First-principles data

* P-4m2 Si3Ge with 2.5×10²⁰ B atoms/cm³ occupying 2.08% of the Ge positions, long-range-ordered alloy, regularly spaced neutral dopants, constrained to the pristine r2SCAN cell, no SO coupling: TASK on r2SCAN geometries (remark: not checked against measurements) band velocity at the Fermi surface normalized to the undoped band's (corrected for the dopant array's band folding) 0.99, spectral weight of the unfolded band at the Fermi surface 99 %, B character of the band at the Fermi surface 0.8 %, projected weight of the undoped band on the atom to be replaced, at the Fermi surface 0.7 %
* Cl loss from Ta(NH2)Cl3* to give Ta(NH2)Cl2* and Cl* on the N-terminated (10-11) facet of epsilon-TaN: optB88-vdW//rev-vdW-DF2 (remark: the same calculation in rev-vdW-DF2 missed its lab check; no saddle was found on the path) activation energy along the proposed path, from the adsorbed reactant 0.00 eV
* reaction Si3H8* → SiH3SiH2* + SiH3* on Si-terminated C54-TiSi2(111) precovered with 10.3 Cl per nm², cell cross-section 1.36 nm^2: RPBE//rev-vdW-DF2 (remark: the layer has a lower arrangement that the search missed; the saddle has no imaginary mode on a rigid slab; the surface itself rearranges; counts from the reactant's rearranged layer; the top may be too high, as its layer is in a higher form than the reactant's; may include a further rebuilding of the surface) transition-state energy relative to the gas-phase reactant 3.60 eV
* NH2 overlayer on Rh(211), cell cross-section 1.07 nm^2: rev-vdW-DF2 work function Φ at 0.9 nm⁻² 4.72 eV, mean net charge per adsorbate from Bader analysis, coverage 0.9 per nm² -0.24 e, work function Φ at 3.7 nm⁻² 3.57 eV, mean net charge per adsorbate from Bader analysis, coverage 3.7 per nm² -0.26 e, work function Φ at 5.6 nm⁻² 2.98 eV, mean net charge per adsorbate from Bader analysis, coverage 5.6 per nm² -0.27 e
* gas-phase ligand exchange MoH2Cp2 + Al(C2H5)3 → MoH(C2H5)Cp2 + AlH(C2H5)2: transition-state theory with Eckart tunneling on PW6B95-D3(BJ)//ωB97X-D3(BJ) (remark: not checked against measurements) log₁₀ of the rate coefficient in cm³ molecule⁻¹ s⁻¹ at 100 °C in the high-pressure limit -33.6, log₁₀ of the rate coefficient in cm³ molecule⁻¹ s⁻¹ at 200 °C in the high-pressure limit -29.9, log₁₀ of the rate coefficient in cm³ molecule⁻¹ s⁻¹ at 300 °C in the high-pressure limit -27.5, log₁₀ of the rate coefficient in cm³ molecule⁻¹ s⁻¹ at 400 °C in the high-pressure limit -25.7
* indium gallium zinc oxide InGaZnO4 (P2/m, #10), hafnium–magnesium complex (Hf_In–Mg_Zn), Ga and Zn ordered in rows, charge +1, on the In site with 6 O at 2.17 to 2.23 Å, atom: O with 1 Ga at 1.88 Å, 1 Mg at 1.98 Å, 1 Zn at 2.01 Å and 1 Hf at 2.33 Å, 2.0 Å from the defect: HSE06 ΔSCF on r2SCAN geometries (remark: such values missed their lab check) O 1s BE shift referenced to the same crystallographic site in the pristine host 0.37 eV, O 1s XPS chemical shift vs. the mean of all oxygen sites in the defect-free crystal 0.43 eV
* TiN(001)/m-HfO2(010)/TiN(001) stack, Hf atom (bonded to 6 O at 1.98 to 2.40 Å and 1 N at 2.51 Å; 3.7 Å from the defect's centre; 2.7 Å into the monoclinic HfO2(010) from the electrode's outer plane) at Ti on Hf's site (3.3 Å into the monoclinic HfO2(010) from the electrode's outer plane) in a stack: LAK ΔSCF on r2SCAN geometries (remark: atoms' shifts narrowly missed their lab check; one small model of the interface; the stack has a lower, rebuilt form; includes a wider rearrangement of the stack; a final state screened by an electron from the metal, up to 1 eV under the poorly screened one; the oxide's binding energies are probably too high) Hf 4f binding energy relative to gas-phase HfF4 (solid referenced to the Fermi level, gas to the vacuum level) -7.80 eV
* Si at the coincidence interface of Ru(0001) with Al-terminated α-Al2O3(0001), one solute atom per 0.76 nm², matched at 3:1 surface cells, rotated by 30°, Al2O3 strained by -1.6% and -1.6%: RPBE (remark: not checked against measurements; an idealized interface, with no sites tried inside the Al2O3; the cell's two interfaces act on each other across the thin layer) impurity segregation energy from substitutional solution in bulk ruthenium, energetically most favourable site (negative if bound) -0.61 eV
* Si2N2O (Cmc21), interstitial H, charge 0, spin 1/2, about Cs symmetry, nucleus: H with 2 O at 2.34 to 2.44 Å and 2 N at 2.55 Å, part of the defect and with the most spin: PBEsol on HSE06 geometries (remark: this charge is never the stable one) ¹H Fermi contact coupling 1320 MHz, electron–nuclear dipolar coupling A_dip of ¹H (A∥ = A_iso + 2A_dip) -1.03 MHz, net unpaired spin inside the atomic Voronoi polyhedron 0.823 electrons
* NiAl(110) slab with Al/Ni termination carrying adsorbed Al(CH3CH(CH2)CH3)3: r2SCAN+rVV10//rev-vdW-DF2 (remark: the same calculation in rev-vdW-DF2 missed its lab check on binding energies; some starts fell apart, so it may be short-lived) harmonic Gibbs free energy of adsorption at 10 Pa and 200 °C 0.06 eV, harmonic Gibbs free energy of adsorption at 10 Pa and 300 °C 0.36 eV, harmonic Gibbs free energy of adsorption at 10 Pa and 400 °C 0.65 eV
* gaseous Si(SiMe3)F2, name: difluoro(trimethylsilyl)silicon: binary-encounter-Bethe (BEB) theory on Hartree-Fock orbitals with an ωB97M-V threshold (remark: not checked against measurements) total electron-impact ionization cross section at 8 eV 0.0677 Å², total electron-impact ionization cross section at 10 eV 0.385 Å², total electron-impact ionization cross section at 12 eV 0.696 Å², total electron-impact ionization cross section at 15 eV 1.77 Å², total electron-impact ionization cross section at 20 eV 4.97 Å², total electron-impact ionization cross section at 30 eV 10.2 Å²
* Cu (Fm-3m), Ga on Cu's site at the top of the slip by 1/2[1-10] on (110): r2SCAN (remark: not checked against measurements) ΔE_seg (site adjacent to the fault plane, nearest position, negative = segregation favored) -0.097 eV
* F-transfer step from adsorbed MoF5 to the Mo(110) surface, MoF5* → MoF4* + F*: rev-vdW-DF2 (remark: this method puts whole depositions too far uphill) ΔE_r (each adsorbed species calculated separately) -0.63 eV
* H-transfer step from adsorbed NHN to the Ru(0001) surface, NHN* → N2* + H*: rev-vdW-DF2 (remark: not checked against measurements) ΔE_r (each adsorbed species calculated separately) -0.78 eV
* an isolated pair of neutral Cu and Ge atoms, lowest electronic state found, head-on collision, by centre-of-mass energy: scalar-relativistic r2SCAN (remark: not checked against measurements) minimum approach distance at an energy of 1000 eV 0.562 Å, minimum approach distance at an energy of 3000 eV 0.3925 Å
* alpha-cristobalite SiO2 (101) surface, single silanol coverage 4.9 /nm², reaction O-GaMe2* + NH3 → O-GaMe(NH2)* + CH4 (co-reactant's ligand exchange; following O-H* + GaMe3 → O-GaMe2* + CH4; the grafted Ga is bonded to one O and one OH of the surface), periodic surface cell, 1.63 nm²: r2SCAN+rVV10 (remark: not checked against measurements) adsorption energy before reaction, E(adsorbed) − E(separated) -1.01 eV, energy change on going from the separated reactants to the separated products -0.34 eV, reaction energy ΔE, separated reactants → separated products, at the most favorable site found -0.81 eV, reaction energy to the adsorbed product state, referenced to the separated reactants, before desorption -0.50 eV, desorption energy of the gaseous product 0.16 eV
* MgO (Fm-3m), interstitial H next to interstitial H, charge 0, C3v symmetry, atom: the other of the defect's two H, with 1 H and 3 Mg as neighbours: r2SCAN (remark: the structure may be metastable in r2SCAN; the structure changed as it relaxed) single-atom spring constant k_max along the stiffest direction with all other atoms clamped 16.9 eV/Å², self-force constant along the middle principal axis with the rest of the lattice frozen 8.51 eV/Å², on-site force constant along the softest direction (all other atoms fixed) 8.46 eV/Å², harmonic zero-point energy difference (H minus D) 84 meV
* fluorine–molybdenum neutral-atom pair in isolation, pair energy minus the sum of the isolated-atom energies, lowest state found: scalar-relativistic r2SCAN (remark: not checked against measurements) interaction energy at a separation of 1.1 Å 27.14 eV, interaction energy at a separation of 1.2 Å 15.15 eV, interaction energy at a separation of 1.3 Å 7.654 eV, interaction energy at a separation of 1.4 Å 2.332 eV, interaction energy at a separation of 1.5 Å -1.140 eV, interaction energy at a separation of 1.6 Å -3.180 eV
* gas-phase proton-transfer reaction SiH(CH3)3 + CH3OH → SiH(CH3)2(OCH3) + CH4: ωB97X-D3(BJ) new Si–O bond length in the first product 1.65 Å, Mayer bond order between the newly bonded Si and O atoms in the first product 1.12, q_Hirshfeld(Si) in product 1 0.41 e, r(H–C) for the bond formed in the second product 1.10 Å, MBO(H–C) for the new bond in the second product 1.00
* HCl-exposed hydroxylated m-ZrO2(-111) (starting surface 4.5 bridging OH/nm², HCl uptake 4.5 per nm²), 1.33 nm^2 surface supercell: r2SCAN+rVV10 (remark: a rebuilt layer, which a real surface needn't reach) mean Bader charge before modification of surface Zr bonded to 1 Cl of the added atoms 2.69 e, mean net atomic charge (Bader) after modification, surface Zr with 1 added Cl neighbors 2.66 e, starting mean length of the surviving Zr–O back bonds at surface Zr to which 1 added Cl will be bonded 2.177 Å, mean d(Zr–O) of intact back bonds, post-modification, surface Zr with 1 added Cl 2.160 Å
* aqueous cleavage of the Ge-N bond of Ge(OH)3-NHGeH3 (a cluster model of germanium oxynitride) by HF, microsolvated by 3 extra waters, 1 mol/L etchant, associative route: PBE0-D3(BJ)/SMD//B3LYP-D4 (remark: this method missed its lab check; the change with temperature is unreliable) log10 of the reaction rate per bond in 1/s from the Eyring equation at 80 °C with 1 M etchant 7.2
* SiH4/hydroxylated wz-ZnO(0001) with a bridging OH coverage of 5.6 nm⁻², coverage 0.92 × 10¹⁴ cm⁻², molecular state: rev-vdW-DF2//r2SCAN+rVV10 (remark: not checked against measurements; the slab has an unscreened polarization field; at best metastable, as a reacted form is lower in r2SCAN+rVV10; a bond of the surface opens) adsorption energy, defined as E(adsorbate/surface) − E(surface) − E(free adsorbate) -0.65 eV
* W_In-H complex near the a-Al2O3/a-In3GaZn2O8 interface, depth in a-In3GaZn2O8 = 2.5 Å, relative to interface 1: r2SCAN (remark: one site in one model; includes a wider rearrangement of the stack; its depth differs with its charge; not checked against measurements) DFT reaction energy of passivation against H2 molecules, E_F at mid-gap in amorphous In3GaZn2O8 (negative values exothermic) -2.31 eV
* the aqueous cleavage of the Si-Ge bond of Si(OH)3-GeH3 (a cluster model of SiGe) by OH⁻, 3 further explicit waters, etchant at 1 mol/L, associative path: ωB97M-V/SMD//B3LYP-D4 (remark: this method missed its lab check; ωB97M-V's barriers for Ge and SiGe are far above those from measured etch rates) gas-phase electronic energy component of the Gibbs free energy of activation at 25 °C 23.8 kJ/mol, solvation contribution to the Gibbs free energy of activation (implicit solvent, 25 °C) 21.1 kJ/mol, zero-point vibrational energy (ZPVE) contribution to the Gibbs energy of activation at 25 °C -1.8 kJ/mol, thermal enthalpy term in the activation free energy at 25 °C -4.0 kJ/mol, ΔG‡ − ΔH‡ at 25 °C (entropic term, −TΔS‡) 12.3 kJ/mol